- CdCrF₆ (R3̄): PBE0 calculated energy of the lowest unoccupied state relative to the highest occupied state 3.855 eV, largest single-site spin moment (m_max) 1.930 μ_B